r2SCAN+D3(BJ)-ATM run on Nb-Cu-Al compound Nb2Cu3Al [P6_3/mmc, No. 194], neutral Cu vacancy (V(Cu)), 36-atom supercell finished: electronic density of states near the Fermi level (within about 0.4 eV) = 0.790 states/eV per atom, spin polarisation in the vicinity of the Fermi level = -38.35 %, total spin magnetic moment of the cell = 10.43 μB, maximum site-projected spin moment = 0.648 μB
HSE run on LaYBiTe (lanthanum yttrium bismuth telluride) [R3m, No. 160] finished: electronic density of states near the Fermi level (within about 0.4 eV) = 0.382 states/eV per atom